According to r²SCAN, a Zr-on-Zn substitution (site 3 of 3) in 6H-zinc sulfide (1 in 18) has a cell parameter a of 3.830 Å, a unit-cell parameter c of 18.82 Å, an average distance from the dopant site to its 4 nearest neighbors of 2.523 Å and a relative variation of the volume per atom of 2.041 %.

According to HSE06, a (110)-oriented surface of SnAg5Mg4 in P4/mmm, no. 123 (4.8 Å film) has a theoretical band-gap energy of 0.00 eV.

At the r2SCAN+rVV10 level, Sn substituting for Mg (site 1 of 2) in Mg2ZrFeRh4 in P4/mmm (1 in 8) shows a mean density of states in a window of roughly ±0.4 eV centred on EF of 0.256 states/eV per atom, a degree of spin polarisation around EF of -6.95 %, a net spin magnetization integrated over the cell of 17.99 μB and a largest local magnetic moment (spin contribution) of 3.535 μB.

According to SevenNet-0 (machine-learned potential), a neutral missing Sn atom (next to 2 Au, 3 Cu, 1 In and 3 Sn) in Sn6InCu3Au2 in Cm, no. 8 (36-atom cell, from the pure elements) has an E_form of 0.08 eV.

According to PBEsol, Ca substituting for Mg (2-fold site) in BaMg5Au2 in Immm (1 in 20) has a substitutional energy of 0.09 eV.

At the r2SCAN+D3(BJ) level, a vanadium-on-Hf substitution (site 1 of 2) in TaHf2TiSe8 in P2/m, no. 10 (1 in 4) shows a mean density of states in a window of roughly ±0.4 eV centred on EF of 0.412 states/eV per atom, a degree of spin polarisation around EF of 29.82 %, a net spin magnetization integrated over the cell of 1.825 μB and a largest local magnetic moment (spin contribution) of 1.639 μB.

At the PET-OMat-S (machine-learned potential) level, Zn2AgCuHf2Mg2 in P-4m2, no. 115 shows an E_mix (ref. MgHfCuZn and MgHfAgZn, both F-43m) of 0.999 meV/atom.

At the rev-vdW-DF2 level, an In-on-Sn substitution (site 2 of 2) in HgSn2PbTe4 in P2/m, no. 10 (25% In) shows a mean density of states in a window of roughly ±0.4 eV centred on EF of 0.406 states/eV per atom.

At the r2SCAN-L level, AlV2N in R-3m, no. 166 shows a mean density of states in a window of roughly ±0.2 eV centred on EF of 1.052 states/eV per atom and an avg. Fermi velocity vF of 2.340 10⁵ m/s.

According to AM05, a (100)-oriented surface of Pd6MnMg in I4mm, no. 107 (7.8 Å film) (remark: doubtful: it includes the strain energy of another functional's geometry) has a surface formation energy of 1.79 J/m2.

According to HSE06, Ag3ScAs2O7N in Cm, no. 8 (close pair) (remark: doubtful: the reference from which the result counts may be unsound) has an energy of the pair relative to the two isolated defects of -0.209 eV.

At the r²SCAN level, a (11-20)-oriented surface of CuGePSe in R3m, no. 160 (13.4 Å film) shows an average nearest-neighbor distance of 2.287 Å, a slab thickness between the outermost nuclei of 12.40 Å and a minimum distance between any two atoms of 2.204 Å.